Simulation summary

F-adsorbed AlN(101̄0) (θ = 4.3 F/nm², initially adsorbate-free surface), 0.93 nm² cell; r²SCAN+rVV10 (remark: a rebuilt layer, which a real surface needn't reach; from a provisional projection); mean F-Al ICOHP for added F bonded to 1 Al: -7.77 eV; ICOBI-derived mean bond order of F–Al bonds formed by added F having 1 Al in the first coordination shell: 0.64
initially clean α-Al₂O₃(11̄02) slab in which 8.2 oxygen atoms per nm² have each been exchanged for 2 F, 1.22 nm² cell; r²SCAN+rVV10 (remark: a rebuilt layer, which a real surface needn't reach; from a provisional projection); mean F-Al ICOHP for added F bonded to 2 Al: -5.15 eV; ICOBI-derived mean bond order of F–Al bonds formed by added F having 2 Al in the first coordination shell: 0.38